Simulation summary

| Compound | Symmetry | Theory | Result |
|---|---|---|---|
| CaMg2GaN3 | R3m | r2SCAN, of the electrons alone, at long wavelengths | optical refractive index 2.390; double refraction 0.019 |
| Sr8Al12O21Te2 | P1 | r2SCAN | computed Kane energy E_P of the lowest direct interband transition 0.18 eV |
| SrNiO₃ (strontium nickelate) | P6₃mc, No. 186 | r2SCAN+U | net spin moment 0.00 μ_B/atom |
| YAl2Si2 | P-3m1 | phonons alone in PBEsol, at 300 K | electron λ_mfp(300 K) 12.4 nm |